Simulation summary

Formula  Symmetry  Case  Theory  Remark  Result
bimolecular gas-phase exchange AlF3 + AlH(CH3)2 → AlHF2 + Al(CH3)2F  -  -  ωB97X-D3(BJ)  -  d(Al–H) of the new bond in the first product 1.56 angstrom; MBO of the newly formed Al–H bond in product 1 0.97; net atomic charge of Al in the first product by Hirshfeld partitioning 0.72 e; r_Al–F (new bond in product 2) 1.67 angstrom; MBO(Al–F) for the new bond in the second product 1.06; Hirshfeld charge of the aluminum atom in the second product 0.65 e
amorphous Si3N4, surface groups: 4.3 NH2/nm² + 4.3 NH/nm²  -  reaction N-H* + MoOF4 → N-MoOF3* + HF, 1.16 nm² cell, gas at 10 Pa  transition-state theory on HSE06-D3(BJ)//r2SCAN+rVV10  r2SCAN+rVV10 missed its lab check on sticking probabilities; its edge-sharing tetrahedra may be unusually reactive; one patch of a glass that a learned potential made; the slab has a lower form; with estimated vibrations  log10 of the reverse rate constant in s⁻¹ at 250 °C 9.5; log10 of the reaction probability per impingement at T = 250 °C 0.0
amorphous HfO2 with 6.7×10¹⁴ OH/cm²  -  tetrakis(dimethylamido)hafnium adsorbed on a full inhibitor layer of hexamethyldisilazane (bound by SiMe3(NHSiMe3) + H* → SiC3H9* + SiC3H11N; 2.5 per nm²), 1.19 nm² cell  r2SCAN+rVV10  one patch of a glass that a learned potential made  smallest adsorbate–substrate H–H separation 2.01 angstrom; vertical position of the precursor's Hf atom relative to the topmost non-hydrogen atom of the unperturbed layer, positive above 1.1 angstrom; net QTAIM (Bader) charge of the adsorbed species 0.01 e
loss of one H atom from adsorbed CH2C to the Rh(211) surface, leaving CHC* and H*  -  -  harmonic transition-state theory on RPBE//rev-vdW-DF2  -  lg(k_fwd/s⁻¹) at 200 °C 10.4; lg(k_fwd/s⁻¹) at 300 °C 10.8; lg(k_fwd/s⁻¹) at 400 °C 11.1; log10(k_rev/s⁻¹) at 300 °C, per site at unit coverages 6.1
NiBe  Pm-3m  -  GGA-PBEsol  not checked against measurements; the lattice has imaginary phonons at 295 K in one or more functionals  resistivity–mean free path product, constant-λ approximation 7.16 ×10⁻¹⁶ Ω m²
a-SiO2 with OH coverage of 4.1 nm⁻²  -  Si atom (in C6H15O3Si; bonded to 3 O, and to O of the surface) of the adsorbed product of the step O-H* + Si(OEt)4 → O-Si(OEt)3* + EtOH, coverage 0.69 per nm²  r2SCAN ΔSCF on r2SCAN+rVV10 geometries  its lab check passed, but had no case like this; one small patch, and a learned potential made the glass; the surface is metastable, as it has a lower form; the product may have lower forms  BE(Si 2p3/2) relative to E_vac of the surface prior to adsorption (single-line experimental calibration) 108.06 eV; Si 2p3/2 binding energy shift relative to the substrate peak -0.80 eV; initial-state part of BE(Si 2p3/2) − BE(substrate Si 2p3/2) -0.89 eV; final-state (screening) contribution to the Si 2p3/2 binding energy shift from the substrate line 0.09 eV
loss of one Br atom from adsorbed MoO2Br to the Mo(110) surface, leaving MoO2* and Br*  -  -  rev-vdW-DF2  this method missed its lab check; an earlier saddle may be higher  forward activation barrier from the adsorbed reactant 0.29 eV
gaseous AlOF2  -  name: difluorooxoaluminium  B2GP-PLYP-D3(BJ)//ωB97X-D3(BJ)  not checked against measurements  vertical ionisation energy (VIE) 12.96 eV; adiabatic ionization energy 12.00 eV; electron affinity at the fixed neutral geometry 2.99 eV; EA (adiabatic) 3.42 eV; VDE of the anion 3.86 eV
amorphous Zn2SiO4 with one added Ru atom  -  charge +2, mean over cells  PBEsol on r2SCAN geometries  not checked against measurements; a learned potential made the glass; a lower path may be missing  activation barrier for moving 10 Å from the ground-state site 3.08 eV
wurtzite Al0.83Sc0.17N doped with 4.17% La on the cation sites  -  stress-free, one quasi-random Al38Sc8La2N48 cell  r²SCAN  -  c-axis longitudinal acoustic velocity with piezoelectric stiffening 9.37 km s⁻¹
NiSi2  Fm-3m  native silicon interstitial, having pushed one Ni off its site  PBEsol + dilute-defect thermodynamics  not checked against measurements; the real crystal may never be dilute in its defects  effective energy of formation of the defect at low temperature, stoichiometric crystal 3.77 eV
gaseous BBr2  -  name: boron dibromide  binary-encounter-Bethe (BEB) theory on Hartree-Fock orbitals with an ωB97M-V threshold  not checked against measurements  peak value of the total electron ionisation cross-section Q_ion 9.59 Å²; E(σ_max) for electron-impact ionization 62 eV
N on O's site in a stack of amorphous HfO2 between TaN(001) electrodes with 4.8 more O per nm²  -  9.0 Å from the electrode's outer plane at interface 1, in the amorphous HfO2, at a site bonded to 3 Hf, 8.0×10¹³ per cm²  HSE06  one site in one model  defect charge q for the Fermi level at that of the electrode -1 e; Bader electron transfer from the defect to the electrode -0.44; d_min of the N atom (bond to Hf) 2 angstrom; Q_Bader(N) -1.74 e
O at the Σ11 (113) symmetric tilt boundary about [1-10] in fcc Ir  -  substituting for Ir, 8.16 solute atoms per nm²  PBEsol + Landauer transport  the same calculation in r2SCAN missed its lab check on pure metals' clean boundaries; the solute changed the boundary's structure  ΔRA relative to the clean boundary 0.521 fΩ m²; area-specific resistance 0.802 fΩ m²; mean reflection coefficient for electrons 62.2 %; Landauer conductance per unit area 0.7754 ×10¹⁵ S/m²
bare NiSi (010) substrate (Pnma axes, b < a, c)  -  surface Si atom (bonded to 4 Ni and Si, and to C of the adsorbate; level with the adsorbate-free surface's top heavy atom) beside reacted MgCp2 (split into C5H5Mg (on Ni) and C5H5 (on Ni and Si)), coverage 0.89 per nm²  r2SCAN ΔSCF on r2SCAN+rVV10 geometries  its lab check passed, but had no case like this; the thin slab distorts; the surface is metastable, as it has a lower form; other products may be lower  E_B(Si 2p3/2) (E_F = 0, calibrated to one experimental line) 99.56 eV; Si 2p3/2 binding energy shift relative to the substrate peak -0.01 eV; initial-state part of BE(Si 2p3/2) − BE(substrate Si 2p3/2) 0.00 eV; final-state (screening) contribution to the Si 2p3/2 binding energy shift from the substrate line -0.01 eV
gas-phase reaction Al(CH3CH(CH3)O)(CH3)2 + Si(OH)3(Si(OH)3) → Al(Si(OH)3)(CH3)2 + Si(OH)3(OCH(CH3)2)  -  second reactant: a molecular model of an oxygen vacancy, which is an Si-Si bond; surface modeled: silica  transition-state theory with Eckart tunneling on PW6B95-D3(BJ)//ωB97X-D3(BJ)  not checked against measurements; the pair has a much lower bound form, so the molecule may stay on the site instead; another of the model's groups binds in the highest saddle, which may lie too low; overstated, as the saddle lies below the reactants  log10 of the high-pressure-limit rate constant (cm³ molecule⁻¹ s⁻¹) at 100 °C -13.9; log10 of the high-pressure-limit rate constant (cm³ molecule⁻¹ s⁻¹) at 200 °C -14.8; log10 of the high-pressure-limit rate constant (cm³ molecule⁻¹ s⁻¹) at 300 °C -15.3; log10 of the high-pressure-limit rate constant (cm³ molecule⁻¹ s⁻¹) at 400 °C -15.7
HCl-mediated Si–N bond cleavage in the Si(NH2)2F-NHSiH3 cluster model of SiN_x in water  -  3 further explicit waters, etchant at 1 mol/L, its parts already together, associative path  ωB97M-V/SMD//B3LYP-D4  this method missed its lab check; probably overstates the barrier, as another protonated group would leave first; ωB97M-V's Si-N barriers are far below those from measured etch rates  effective activation Gibbs energy at 25 °C (maximum rise above the lowest preceding minimum, reactants and off-path minima included) 115.0 kJ/mol; base-10 logarithm of the per-bond Eyring rate in s⁻¹ at 25 °C and a pre-associated etchant concentration of 1 mol L⁻¹ -7.3
gaseous Fe(acac)2  -  acac: acetylacetonato  PBE0-D3(BJ)  -  E(triplet) − E(quintet) 73.1 kJ/mol
hydroxylated monoclinic ZrO2(-111), with 4.5 bridging OH per nm²  -  reaction O-H* + O-Zr(NEtMe)3* → (O)2Zr(NEtMe)2* + HNEtMe (later ligand exchange; following O-H* + Zr(NEtMe)4 → O-Zr(NEtMe)3* + HNEtMe; the grafted Zr is bonded to two O of the surface), 1.33 nm² cell  HSE06-D3(BJ)//r2SCAN+rVV10  r2SCAN+rVV10 missed its lab check on barriers; other bonds change too  energetic span δE, max(E_j − E_i) with state j after state i, desorption included 1.47 eV
bare, unpassivated amorphous InGaZnO4  -  surface O atom (bonded to Ga, In and Zn; 2.5 Å below the adsorbate-free surface's top heavy atom) beside reacted ZnEt2 (split into C2H5Zn (on O) and C2H5 (on In)), coverage 0.86 per nm²  r2SCAN+rVV10  one small patch, and a learned potential made the glass; other products may be lower  oxygen–gallium bond length 1.89 angstrom; oxygen–indium bond length 2.04 angstrom; oxygen–zinc bond length 2.09 angstrom
Si3Ge:B (P-4m2, [B] = 7.5×10²⁰ cm⁻³, 2.08% of Si sites)  -  ordered alloy, periodic array of neutral dopants, site beside 4 Si, at the undoped r2SCAN lattice, site symmetry -42m, no spin-orbit coupling  HSE06 on r2SCAN geometries  not checked against measurements; another form is close in energy, and other methods may prefer it  Fermi level penetration into the valence band (rigid bands of the pure host, same hole density) 0.277 eV; Fermi-level density of states N(E_F) for the same number of holes in rigid host bands 4.4e+21 per eV per cm³
lanthanum- and gadolinium-doped Pca2_1 HfO2 with the two dopants on 3.12% and 3.12% of the cation sites respectively and 1.56% of the O sites vacant for charge compensation  -  stress-free, one quasi-random Hf30LaGdO63 cell, uniform polarization reversal with the polar and spacer layers swapping roles  LDA  not checked against measurements  end-point energy difference of the switching path (final minus initial) at fixed dopant arrangement 21.1 meV per formula unit; P_s along c (ΔP/2) 51.0 μC/cm2
Cu(P(CH3)3) adsorbed on Al-terminated θ-CuAl2(001) precovered with 10.9 Al per nm²  -  1.46 nm² cell  rev-vdW-DF2  this method missed its lab check on clean surfaces  formation energy referenced to solid Cu and gas-phase CH4, PH3 and H2 -0.36 eV; shift in adsorption energy vs. the clean surface (positive if weaker) -0.41 eV
otherwise H-covered Si(001)-2×1  -  band of the Sn-Si stretch of SiH2 bonded to Cl and Sn (one mode per cell) at the reacting site after the step SiH2Cl2(g) → SiH2Cl* + Cl* (at the two atoms of one dimer (bare Si and bare Sn)), 2.4 nm² cell  r2SCAN+rVV10  the product may have lower forms  harmonic frequency 301 cm⁻¹; harmonic vibrational frequency upon H-to-D isotopic substitution 289 cm⁻¹
gas-phase reaction AlCl2(NC4H8) → AlCl2 + NC4H8  -  NC4H8: pyrrolidino  a collision-limit estimate on PBE0-D3(BJ)  not checked against measurements  log10 k_∞ (s⁻¹), upper bound, 200 °C -20.3; log10 k_∞ (s⁻¹), upper bound, 300 °C -13.3; log10 k_∞ (s⁻¹), upper bound, 400 °C -8.4
In-Ga-Zn oxide (amorphous, 4:1:1 metal atomic ratio)  -  Zn atom (bonded to 3 O; 3.77 Å from the defect) at interstitial H (charge +1; as a hydroxyl; nearest metals Ga at 2.4 Å, In at 2.7 Å, In at 2.7 Å, Ga at 2.9 Å and Ga at 3.1 Å)  r²SCAN  such values missed their lab check; a learned potential made the glass  ⁶⁷Zn NQCC (C_Q) 54.8 MHz; asymmetry parameter η of the electric field gradient tensor 0.15
addition CrO2Cl2(g) + H2(g) → Cr(OH)2Cl2(g)  -  -  CCSD(T)//ωB97X-D3(BJ)  not checked against measurements; a large T1 diagnostic; its basis overbinds saddles with such heavy atoms, so the barrier is probably too low  Δ‡H at 298 K (singlet PES, referenced to separated reactants) 93.0 kJ/mol
the reaction NH3* + Cl* → NH2* + HCl* on Co/Si-terminated CoSi2(110)  -  -  RPBE//rev-vdW-DF2  not checked against measurements  reaction energy relative to isolated adsorbed species, without coadsorbate interactions 0.85 eV
In-Ga-Zn oxide (amorphous, 4:2:3 metal atomic ratio)  -  Ga atom (bonded to 5 O; to 4 O without the defect; 3.23 Å from the defect) at an O vacancy holding one H (charge -1; as H on metal; the missing O was bonded to 3 In and 1 Zn; nearest metals In at 2.2 Å, In at 2.2 Å, Zn at 2.3 Å, In at 2.3 Å and Ga at 3.2 Å)  r²SCAN  such values missed their lab check; a learned potential made the glass; it may ionize in a larger cell; metals trap two of the electrons, and in HSE06 such forms are almost never as stable as charge +1  C_Q(⁷¹Ga) 17.4 MHz; asymmetry parameter η of the electric field gradient tensor 0.32
SiClI on Ni-terminated delta-Ni2Si(100) (axes b < a < c)  -  -  rev-vdW-DF2  an adsorbate has partly split  net QTAIM charge on the adsorbate 0.18 e; change in work function due to adsorption of one adsorbate per 1.05 nm² 0.14 eV; highest harmonic vibrational frequency of the adsorbate 517 cm⁻¹
gaseous W(OiPr)6  -  -  PBE0-D3(BJ)  -  minimum W-O distance from the central atom to a ligand 1.878 angstrom; maximum W-O distance between the central atom and its ligands 1.917 angstrom; IAO net atomic charge on the central tungsten atom 2.01 e; atoms-in-molecules (AIM) charge of the central W atom 3.23 e
In-Ga-Zn oxide (amorphous, 2:3:1 metal atomic ratio)  -  In atom (bonded to 6 O at 2.12 to 2.43 Å), defect-free, quenched sample 1  r²SCAN  such values missed their lab check, which had only other elements; a learned potential made the glass  C_Q(¹¹⁵In) 106 MHz; asymmetry parameter η of the electric field gradient tensor 0.44